| crystal | space group | system | functional | remark | result |
|---|---|---|---|---|---|
| RaSrGe | Pnma | temperature: 300 | HSE06 hybrid DFT | k-mesh untested | lattice thermal conductivity along the most conductive direction at 300 K from the Boltzmann transport equation with HSE06 0.92 W/(m·K); average isotopically pure lattice thermal conductivity at 300 K (BTE, HSE06) 0.83 W/(m·K); lattice contribution to the a-axis thermal conductivity at 300 K (HSE06 + BTE) 0.71 W/(m·K); b-axis lattice thermal conductivity at 300 K (HSE06, phonon BTE) 0.92 W/(m·K); c-axis κ_l at T = 300 K obtained by solving the BTE at the HSE06 level 0.84 W/(m·K) |
| Ni2SnAs | Pmmn | - | r2SCAN meta-GGA | - | modulus of rigidity (G) 52 GPa; Young's modulus 139 GPa |
| Li3Ag2F4(01-14) slab | P-3m1 | - | r2SCAN meta-GGA | - | surface energy γ 0.7 J/m² |
| Ca4Sc2Pb2CO(100) slab | P4/mmm | - | r2SCAN meta-GGA | - | surface energy γ 1.1 J/m² |